Simulation summary

## VMn3Sn2C2 [P3m1]
PET-OMat-S (machine-learned potential) results
remark: without LO-TO splitting
highest-frequency Γ mode without LO–TO splitting: 619 1/cm